DFT results

1. Ga1 Ir3 W2 in P4/mmm: DFT (r2SCAN) nearest neighbours (Ir–Ga) 2.64 Å, nearest neighbours (W–Ir) 2.73 Å